Simulation summary

## α-Al2O3, C substituting for Al neighboring C substituting for Al, +4 charge state, Ci symmetry
RPBE at r2SCAN's lattice results
2nd smallest bond length r(C–O) at the defect centre: 1.274 Å
minimum C-O bond distance at the defect site: 1.274 Å

## bare monoclinic HfO2(001), C atom (bonded to O and Mo; one of 5 alike) of intact adsorbed Mo(CO)6, coverage 0.95 per nm²
r2SCAN+rVV10 results
remark: the surface is metastable, as it has a lower form; a bond of the surface opens
C-O bond distance: 1.14 Å
C-Mo bond distance: 2.06 Å
vertical position with respect to the top non-H surface atom prior to adsorption: 3.0 Å

## Si(100)(2×1) with 0.5 ML OH and 0.5 ML H paired on each dimer, with OH confined to one side of the row, C atom (in a molecule with no bond to the surface; bonded to O and 2 C) of intact adsorbed acetone, surface coverage 0.85 nm⁻²
r2SCAN+rVV10 results
remark: the surface is metastable, as it has a lower form; at best metastable, as a reacted form is lower
C-O bond distance: 1.23 Å
bond distance R(C–C): 1.49 Å
vertical position with respect to the top non-H surface atom prior to adsorption: 2.0 Å

## Si0.5Ge0.5(100)-(2×1) slab whose dimer atoms each carry one H, C atom (in C4H9O; bonded to O and 3 C) of reacted tBuOH (split into C4H9O (on Si) and H (on Ge)), surface coverage 0.82 nm⁻²
r2SCAN+rVV10 results
remark: one random arrangement of the alloy; other products may be lower
C-O bond distance: 1.45 Å
bond distance R(C–C): 1.52 Å
vertical position with respect to the top non-H surface atom prior to adsorption: 2.8 Å

## clean Rh(111) surface, C atom (bonded to O and 3 C) of intact adsorbed tBuOH, surface coverage 1.01 nm⁻²
r2SCAN+rVV10 results
C-O bond distance: 1.47 Å
minimum C–C bond length: 1.51 Å
longest C–C bond length: 1.52 Å
vertical position with respect to the top non-H surface atom prior to adsorption: 3.4 Å

## ordered Hf0.5Zr0.5O2 (Pc, monoclinic), C substituting for O neighboring Mg substituting for Hf, polar orthorhombic phase, alternating Hf and Zr (001) planes, -1 charge state, 3-fold coordinated O site, C1 symmetry
PBEsol at r2SCAN's lattice results
C-O bond distance at the defect site: 1.387 Å

## clean Ru(0001) surface, C atom (in C5O5W; bonded to O and W, and to 2 Ru of the surface) of the adsorbed product of the step W(CO)6 → W(CO)5* + CO*, surface coverage 0.99 nm⁻²
r2SCAN+rVV10 results
remark: the product may have lower forms
C-O bond distance: 1.22 Å
C-W bond distance: 2.09 Å
minimum C–Ru bond distance to the substrate: 2.17 Å
max. C-Ru bond length (adsorbate-substrate): 2.36 Å
vertical position with respect to the top non-H surface atom prior to adsorption: 1.8 Å